Calculated properties

Crystal, Symmetry, System, Method, Result
(111)-oriented cubic Ag3Zn surface, "Pm-3m, #221", 11.5 Å thick, PBEsol, average nearest-neighbor distance ⟨dNN⟩ 2.817 angstrom; separation of the film's two opposite outermost atomic planes 9.236 angstrom; separation of the closest pair of atoms 2.806 angstrom
Cd4SeTe3, R3m, "(11-20) surface, 9.2 Å film", PBE, average nearest-neighbor distance ⟨dNN⟩ 2.753 angstrom; separation of the film's two opposite outermost atomic planes 7.577 angstrom; separation of the closest pair of atoms 2.626 angstrom
(010)-oriented monoclinic Sb2STe2 surface, "C2/m, #12", 8.3 Å thick, PBE, average nearest-neighbor distance ⟨dNN⟩ 2.631 angstrom; separation of the film's two opposite outermost atomic planes 9.379 angstrom; separation of the closest pair of atoms 2.442 angstrom
monoclinic Sb4Se3Te3, "Cm, #8", "ultrathin sheet, 3-layer slab", r2SCAN+D3(BJ), average nearest-neighbor distance ⟨dNN⟩ 2.912 angstrom; thickness between the outermost atoms 27.29 angstrom; average interlayer distance d 10.08 angstrom
Ta3Ti, Fm-3m, "(110) surface, 4.7 Å film", PBE, average nearest-neighbor distance ⟨dNN⟩ 2.663 angstrom; separation of the film's two opposite outermost atomic planes 2.459 angstrom; separation of the closest pair of atoms 2.654 angstrom
NaYO2, R-3m, "(11-20) surface, 3.4 Å film", PBE, average nearest-neighbor distance ⟨dNN⟩ 2.118 angstrom; separation of the film's two opposite outermost atomic planes 1.349 angstrom; separation of the closest pair of atoms 2.077 angstrom
(100)-oriented tetragonal Ga3P2As surface, "I-4m2, #119", 3.9 Å thick, PBEsol, average nearest-neighbor distance ⟨dNN⟩ 2.304 angstrom; separation of the film's two opposite outermost atomic planes 4.317 angstrom; separation of the closest pair of atoms 2.273 angstrom
(11-20)-oriented AlB2-type yttrium diboride surface, -, 8.2 Å thick, PBEsol, average nearest-neighbor distance ⟨dNN⟩ 2.034 angstrom; separation of the film's two opposite outermost atomic planes 6.790 angstrom; separation of the closest pair of atoms 1.630 angstrom